ReS₈TaW₂ in P2/m, no. 10 was studied in r2SCAN+rVV10, where its density of states within about 0.4 eV of the Fermi energy equals 0.486 states/eV per atom.

In experiments on unstrained KF (Fm-3m), the band gap is 10.5 eV. carobbiite (potassium fluoride) (+2.4% equibiaxial strain in (001), other strain components zero) was studied in GW (G0W0 from LDA), where its calculated bandgap energy equals 9.92 eV.

Within HSE06@PBE, a free-standing 2D crystal of MoS₂Se₆W₃ (in-plane ε_xx = ε_yy = +1%) is found to have a calculated lowest direct bandgap of 2.019 eV.

HfNbO₈Zr₂ in I4̄, no. 82 (-1% strain applied along the [001] axis) was studied in PBE, where its mean strain normal to the load axis equals 0.108 %.

Within MEAM (force field), Pd in Fm-3m (+1% uniaxial strain along [111], other dimensions held) is found to have a strain energy per atom of 1.287 meV/atom and a tension-positive uniaxial stress of 2.757 GPa.

Within PBEsol, Cu4GaVO8 in I-4m2 (remark: doubtful) is found to have a c-axis length of 9.904 angstrom.

AgTl in P4/mmm, no. 123 was studied in LDA, where its formation energy equals 0.16 eV/atom.

AgC₂ZnZr in I4̄m2, no. 119 was studied in r2SCAN (remark: without LO-TO splitting), where its highest optical phonon frequency at Γ equals 625 cm⁻¹.